hexagonal Sr₂Ni₄Mg₃Zn₃ [No. 191] | r2SCAN | mass density 5.088 g cm⁻³ | avg. NN distance r_NN 2.646 Å | unit cell dimension a 5.709 Å | lattice parameter c 7.852 Å
monoclinic Nb₁₀Mo [No. 12], external pressure of 2 GPa | N12 | density of states within about 0.4 eV of the Fermi energy 1.318 states/eV per atom
tetragonal Cu₂AuGaSe₄ [No. 121], (100) plane strained biaxially by -2% | PBEsol | volume 22 Å³/atom
monoclinic HfTaSi₄C₆ [No. 8] | MACE-MPA-0 (machine-learned potential) | frequency of the lowest Γ-point optical mode (negative values denote imaginary frequencies) 88.05 cm^-1
tetragonal germanium carbide (GeC) [No. 115] | LDA+SOC | density of states within about 0.2 eV of the Fermi energy 0.262 states/eV per atom
Fe2Rh8Zn2SnPb3 [I4/mmm], +0.8% uniaxial strain along [001] | PBEsol | average lateral strain -0.328 %
monoclinic TaPdTe₄ [No. 8], biaxially strained by +1% in the (100) plane, cell otherwise fixed | r2SCAN+rVV10 | avg. NN distance r_NN 2.711 Å | shortest Pd nearest-neighbour distance 2.721 Å | maximum first-shell Pd–neighbour separation r_max 3.244 Å
Al6Se5S [P3m1], -3% biaxial strain in the (0001) plane | PBEsol+D3 | calculated energy gap 1.5 eV
B-type Sc2O3 [C2/m], at 6 GPa | r2SCAN+D3(BJ) | calculated minimum direct band gap 4.393 eV; vs lab value: Sc2O3 (Ia-3) at ambient pressure: band gap 5.9 eV (single crystal)
orthorhombic Ag₂Te₂O₇ [No. 74], (001) plane strained biaxially by +1.5% | r2SCAN | average in-plane stress (tensile positive) 3.334 GPa
tetragonal IrPtNi₃Al₅ [No. 99] | LDA (remark: doubtful: it includes the strain energy of another functional's geometry) | E_form -0.8 eV per atom
tetragonal Ba₂Al₂O₅ [No. 123] | PBE0 | calculated minimum direct band gap 3.403 eV
orthorhombic SnPbGe₂ [No. 31] | PBEsol | volume 30 Å³/atom
Ge₃S₄Se₂, nanosheet, in the Sn₃S₄Se₂ lattice | r2SCAN | ionization potential (IP) 6.6 eV
tetragonal ZrNiGe [No. 129], external pressure of 10 GPa | PBEsol | density of states within about 0.2 eV of the Fermi energy 0.492 states/eV per atom
tetragonal Hf₅Mn₄Ru [No. 123] | PBEsol | volume 15 Å³/atom
trigonal Co₂Pt [No. 164], (0001) plane strained biaxially by -1% | MEAM (force field) | volume 13 Å³/atom
triclinic C₇H₇BrN₂S [No. 2], external pressure of 2 GPa | LDA | CBM effective mass 2.20 m_0
tetragonal Nb₃MoRu₂ [No. 123] | MACE-MPA-0 (machine-learned potential) (remark: without LO-TO splitting) | maximum zone-center phonon frequency (no LO-TO splitting) 223 cm^-1
rhombohedral zinc metastannate (ZnSnO₃) [No. 155] | SevenNet-l3i5 (machine-learned potential) | volume 12 Å³/atom
tetragonal ScPt₂Ag [No. 123] | r2SCAN-L | volume 17 Å³/atom
orthorhombic Sn₅C₂Si₃ [No. 44] | PBEsol | volume 23 Å³/atom
InGaF6 [R-3] | r2SCAN+D3(BJ) (remark: doubtful) | hole effective mass m_h* harmonically averaged over directions 3.097 m_0
Be8CoIrAl2 [P-4m2], +1% uniaxial strain along [100], other dimensions held | PET-OMAD-S (machine-learned potential) | energy relative to the unstrained structure 0.958 meV per atom | uniaxial stress (tension positive) 3.294 GPa